First-principles data

We ran r2SCAN on Ni5InAs (P4/mmm) and found that its magnetization M is 0.00 μB/atom.
We ran r2SCAN on CaFe4Al8 (I4/mmm, no. 139) and found that its V/N is 14.8 Å^3/atom.
We ran derived from the RPA on the volume (on r²SCAN's orbitals) on Ba3In2O6 (I4/mmm, no. 139) and found that its ρ_RPA is 6.44 g/cm³.
When CaV2O5 (Pmmn, no. 59) is calculated with r²SCAN+U, the maximum local moment m_max is 0.71 Bohr magnetons, the magnetisation μ_0M is 0.00 T and the energy advantage of parallel spin alignment over the best alternative arrangement is -15 meV per magnetic atom.